The band of the rock of CH3 bonded to Si (mixed with the antisymmetric Si-C stretch of CH3 bonded to Si; the 2nd highest in wavenumber of 3 such; 2 modes per cell) at the reacting site before the step O-SiMe3* + Sn(NMe2)4 → O-Sn(NMe2)3* + SiMe3(NMe2) (earlier: SiMe3(NMe2) binds at O-H and loses NMe2 as HNMe2) on α-cristobalite SiO2(101) with 4.9 single silanols per nm² (1.6 nm² cell) was studied in r2SCAN+rVV10 (remark: such values missed their lab check in r2SCAN+rVV10), where its minimum harmonic wavenumber among the band's modes equals 758 cm⁻¹ and its ν̃_harm of the band's highest-wavenumber component equals 768 cm⁻¹.